Simulation summary

## Ti22N29 in C2/m
r2SCAN meta-GGA results
bulk modulus K: 230 GPa